Calculated properties

## (001) beta-Mn-type Pd3Ag2S surface, 5.4 Å thin film
r2SCAN meta-GGA results
mean distance to the nearest neighbour: 2.440 Å
distance between the film's outermost nuclei: 4.054 Å
shortest distance between two atoms: 2.271 Å

## (11-20) rhombohedral YInSe3 surface in R3c, rhombohedral, 10.6 Å thin film
DFT (PBEsol) results
mean distance to the nearest neighbour: 2.662 Å
distance between the film's outermost nuclei: 10.51 Å
shortest distance between two atoms: 2.511 Å

## (101) tetragonal Ti4VGe3 surface in I4/mcm, tetragonal, 11.1 Å thin film
r2SCAN meta-GGA results
mean distance to the nearest neighbour: 2.562 Å
distance between the film's outermost nuclei: 9.970 Å
shortest distance between two atoms: 2.400 Å

## (11-20) trigonal Co3PtNi2 surface in P3m1, trigonal, 5.1 Å thin film
r2SCAN meta-GGA results
mean distance to the nearest neighbour: 2.372 Å
distance between the film's outermost nuclei: 4.215 Å
shortest distance between two atoms: 2.299 Å

## monoclinic CoSI in C2/m, monoclinic, nanosheet, number of layers: 1
r2SCAN+rVV10 results
mean distance to the nearest neighbour: 2.333 Å
height between the outermost atoms: 3.098 Å
lattice constant a: 3.486 Å
lattice constant b: 6.163 Å

## RbReO4 in I41/a, (001) surface, 16.2 Å film
HSE06 hybrid DFT results
mean distance to the nearest neighbour: 1.928 Å
distance between the film's outermost nuclei: 15.14 Å
shortest distance between two atoms: 1.714 Å

## Sr6Sb3O2, (101)-oriented slab, thickness t ≈ 15 Å (ordered-cell indices), C substitution at the outermost O sites
DFT (PBEsol) results
mean distance to the nearest neighbour: 2.699 Å
height between the outermost atoms: 14.16 Å
distance from a replaced site to the nearest atom of the rest of the film: 2.469 Å

## YSeF in P63/mmc, (11-20) surface, 7.9 Å film
HSE06 hybrid DFT results
mean distance to the nearest neighbour: 2.434 Å
distance between the film's outermost nuclei: 6.568 Å
shortest distance between two atoms: 2.124 Å